When N (C2/m) (P = 0.5 GPa) is calculated with rev-vdW-DF2 (remark: doubtful), the hole effective mass m_h* harmonically averaged over directions is 5.083 m₀.
When MgZn7O8 (Cm) (-1.6% equibiaxial strain in (100)) is calculated with r2SCAN, the a-axis lattice constant is 10.44 Å, the unit-cell parameter b is 6.385 Å, the unit-cell edge length c is 7.806 Å, the mass density is 5.403 g/cc, the average distance from each atom to its closest neighbor is 1.962 Å and the shortest O–neighbor distance in the first coordination shell is 1.948 Å.
We ran MACE-MPA-0 (machine-learned potential) on Y2ZrN3 (P-3m1) and found that its formation enthalpy is -1.76 eV per atom.
We ran SevenNet-l3i5 (machine-learned potential) on BaSc4O7 (Pmmn) and found that its atomic volume is 15.7 Å³ per atom.